Simulation summary

Task: estimate the r2SCAN result for Y5GeSi2 in I4/mcm, No. 140.
Answer: germanium site moment -0.05 Bohr magnetons

Q: What does r2SCAN give for La4Y3 in I4/mmm, No. 139?
A: The formation energy is 0.01 eV atom⁻¹.

Task: estimate the r2SCAN result for La4RuGe3 in Pmm2.
Answer: Vzz(Ru) -15.2 ×10²¹ V/m², ηQ(Ru) 0.53, absolute value of the nuclear quadrupole coupling constant of ruthenium 169 MHz and max. NQR freq. (Ru) 48.2 MHz

Task: estimate the r2SCAN result for SrMg3GeN4 in I41/a, No. 88.
Answer: elastic stiffness C16 -3.4 GPa